Q: What does r2SCAN molecular dynamics give for the recoil ejection of Cu from the surface of (111) surface of copper, initially bare, with 13.7 oxygen atoms added per square nanometer (Cu kicked along the outward surface normal, bonded to the surface by 4 Cu-Cu and 2 Cu-O bonds, 0.93 Å beneath the topmost atom, 0.66 nm² supercell, T = 0 K) (remark: not checked against measurements)?
A: The estimated kinetic energy remaining in the outward motion of Cu once free of the surface, given a recoil of 7.974 eV is 0.73 eV and the estimated kinetic energy remaining in the outward motion of Cu once free of the surface, given a recoil of 8.915 eV is 2.60 eV.